With HSE06@PBE, we obtain for the (110) surface of MgTe (F-43m) (9.2 Å film) an E$_{vac}$ − E$_{CBM}$ of 3.03 eV.

Calculations on the (110) surface of SrCaOsH6 (F-43m) (10.4 Å film) with r²SCAN yield an E$_{vac}$ − E$_{CBM}$ of 1.74 eV.

Calculations on the (11-20) surface of HgPbSTe (R3m, no. 160) (4.8 Å film) with GGA-PBEsol yield an E$_{vac}$ − E$_{CBM}$ of 3.49 eV.

Calculations on the (100) surface of CdBiS$_2$Br (C2/m, no. 12) (6.6 Å film) with GGA-PBE yield an E$_{vac}$ − E$_{CBM}$ of 4.17 eV.

With HSE06@PBE, we obtain for the (110) surface of GeSiO4 (C2221) (10.2 Å film) an E$_{vac}$ − E$_{CBM}$ of 3.90 eV.

With HSE06@PBE, we obtain for the (10-10) surface of wurtzite GaP (P63mc) (10.0 Å film) an E$_{vac}$ − E$_{CBM}$ of 3.52 eV. As measured, GaP (F-43m) has an electron affinity of 4 eV (300 K).

Calculations on the (110) surface of NbNO (I41md) (5.6 Å film) with HSE06@PBE yield an E$_{vac}$ − E$_{CBM}$ of 3.84 eV.

Calculations on a two-dimensional structure of MgI$_2$ with HSE yield an E$_{vac}$ − E$_{CBM}$ of 2.54 eV.

With GGA-PBEsol, we obtain for the (110) surface of TiRuTe (F-43m, no. 216) (8.6 Å film) an E$_{vac}$ − E$_{CBM}$ of 3.84 eV.

Calculations on a (11-20) film of ScInN2 (about 7 Å thick, with Ga for the outermost Sc) with GGA-PBE yield an E$_{vac}$ − E$_{CBM}$ of 4.33 eV.

Calculations on a two-dimensional structure of CdTiBr$_5$Cl with GGA-PBE yield an E$_{vac}$ − E$_{CBM}$ of 5.61 eV.

Calculations on a sheet of MgGeBr6 (R3) (2 layers) with PBE+D3(BJ) yield an E$_{vac}$ − E$_{CBM}$ of 5.58 eV.

With GGA-PBEsol, we obtain for the (11-20) surface of wurtzite AlSb (P6$_3$mc, no. 186) (6.5 Å film) an E$_{vac}$ − E$_{CBM}$ of 4.58 eV. Experimentally, AlSb (F-43m) has an electron affinity of 3.64 eV.

Calculations on a neutral Se-site vacancy (V_Se) in a sheet of Sb2SSeTe (35-atom cell) with GGA-PBEsol (remark: doubtful) yield an E$_{vac}$ − E$_{CBM}$ of 5.01 eV.

Calculations on a two-dimensional structure of InTe (P6$_3$/mmc, no. 194) (2 layers) with PBE+D3 yield an E$_{vac}$ − E$_{CBM}$ of 4.04 eV.

With revPBE, we obtain for the (100) surface of TiWO$_5$ (Pmn2$_1$, no. 31) (3.8 Å film) an E$_{vac}$ − E$_{CBM}$ of 3.91 eV.

With r²SCAN, we obtain for the (001) surface of alpha-PbF$_2$ (15.7 Å film) an E$_{vac}$ − E$_{CBM}$ of 1.94 eV.

Calculations on a neutral missing S atom (site 1 of 5) in a sheet of Sc$_4$SeS$_5$ (30-atom cell) with r2SCAN+D3(BJ)-ATM (remark: doubtful) yield an E$_{vac}$ − E$_{CBM}$ of 5.10 eV.

With RPBE, we obtain for the (10-10) surface of 2H-SiC (8.0 Å film, hydrogen-capped) an E$_{vac}$ − E$_{CBM}$ of 1.93 eV.

Calculations on the (11-20) surface of AuCrO$_2$ (R-3m, no. 166) (7.6 Å film) with vdW-DF-C09 yield an E$_{vac}$ − E$_{CBM}$ of 4.40 eV.

Calculations on the (010) surface of HfSnO$_4$ (P2$_1$/m, no. 11) (5.2 Å film) with HSE06@PBE yield an E$_{vac}$ − E$_{CBM}$ of 3.76 eV.

Calculations on the (11-20) surface of wurtzite CdSe (4.3 Å film) with HSE06@PBE yield an E$_{vac}$ − E$_{CBM}$ of 3.55 eV. In the lab, CdSe (P63mc) shows an electron affinity of 4.95 eV (approximate value).

Calculations on the (11-20) surface of BeZn$_2$S$_2$Se (P3m1, no. 156) (3.7 Å film) with WC yield an E$_{vac}$ − E$_{CBM}$ of 2.78 eV.

With BLYP+D3, we obtain for the (11-20) surface of Zn2SSe (P3m1) (5.8 Å film) an E$_{vac}$ − E$_{CBM}$ of 2.85 eV.

With r²SCAN, we obtain for the (010) surface of InGa2As3 (Imm2) (18.7 Å film) an E$_{vac}$ − E$_{CBM}$ of 4.19 eV.

With GGA-PBE, we obtain for a two-dimensional structure of ZrSSe an E$_{vac}$ − E$_{CBM}$ of 5.11 eV.

With r²SCAN, we obtain for the (11-20) surface of CdHgSeTe (P3m1) (9.1 Å film) an E$_{vac}$ − E$_{CBM}$ of 4.20 eV.

Calculations on a sheet of Sb2SeTe2 (R3m) (1 layer) with DFT-LDA (remark: doubtful) yield an E$_{vac}$ − E$_{CBM}$ of 4.30 eV.

Calculations on the (11-20) surface of Rb4IrAuC4 (P-3m1) (11.0 Å film) with GGA-PBE yield an E$_{vac}$ − E$_{CBM}$ of 1.37 eV.

With GGA-PBEsol, we obtain for the (0001) surface of beta-Ge$_3$N$_4$ (7.7 Å film) an E$_{vac}$ − E$_{CBM}$ of 5.14 eV.

With r²SCAN, we obtain for the (11-20) surface of CuZnSTe (R3m, no. 160) (7.6 Å film) an E$_{vac}$ − E$_{CBM}$ of 5.27 eV.

With DFT-LDA, we obtain for a two-dimensional structure of GeSe an E$_{vac}$ − E$_{CBM}$ of 3.65 eV.